Simulation summary

PBE predicts that Pb at the Sb position in half-Heusler NiScSb (1-in-8 replacement) has a lattice parameter along the a axis of 6.134 Å, an avg. dopant–NN distance (4 neighbors) of 2.708 Å and an atomic volume change ΔΩ/Ω_0 of 0.900 %. PBE predicts that W at the Ti position in Ir2TiZn (Fm-3m) (x_W = 7.69%) has a lattice parameter along the a axis of 6.136 Å, an avg. dopant–NN distance (8 neighbors) of 2.647 Å and an atomic volume change ΔΩ/Ω_0 of 0.435 %. r2SCAN predicts that Ge substituting for Al (site 1 of 2) in ZnAl2S4 (I-4) (25% Ge) has a lattice parameter along the a axis of 5.366 Å, a lattice constant c of 10.39 Å, an avg. dopant–NN distance (4 neighbors) of 2.400 Å and an atomic volume change ΔΩ/Ω_0 of 2.720 %. PBE gives MnVN2 (R-3m) a lattice parameter along the a axis of 2.893 Å, a lattice constant c of 14.46 Å, a volumetric mass density of 6.364 g/cm3, an average nearest-neighbor distance ⟨d_NN⟩ of 2.058 Å and a shortest interatomic distance of 2.056 Å. r2SCAN predicts that Cl at the O position (next to 4 Ti) in Ti3Hf3N4O6 (Amm2) (x_Cl = 16.7%) has a lattice parameter along the a axis of 11.11 Å, a unit cell dimension b of 3.901 Å, a lattice constant c of 10.45 Å, an avg. dopant–NN distance (4 neighbors) of 2.568 Å and an atomic volume change ΔΩ/Ω_0 of 11.25 %. As measured, InCuS2 (I-42d) has a = 5.55, c = 11.08 Å (chalcopyrite). PBEsol predicts that chalcopyrite InCuS2 has a lattice parameter along the a axis of 5.488 Å and a lattice constant c of 11.06 Å. LDA gives NbSiC2 (P3m1) a lattice parameter along the a axis of 3.174 Å and a lattice constant c of 10.84 Å. PBEsol gives Al8Cd2PtNi (P2/m) a lattice parameter along the a axis of 7.307 Å, a unit cell dimension b of 4.180 Å and a lattice constant c of 7.511 Å.